First-principles data

rutile SnO₂ (P4₂/mnm, #136) (-0.8% uniaxial strain along [110]) was studied in HSE06, where its a-axis length equals 4.734 Å, its unit-cell parameter c equals 3.199 Å, its mass density equals 6.982 g/cc, its mean nearest-neighbour (NN) spacing equals 2.049 Å, its minimum first-shell distance around O equals 2.043 Å and its first-shell O bond distance (max.) equals 2.063 Å. Measurements on unstrained SnO2 (P42/mnm) find a density of 7 g/cm³ (288 to 298 K). Measurements on unstrained SnO2 (rutile, P42/mnm) find a = 4.74, c = 3.19 Å.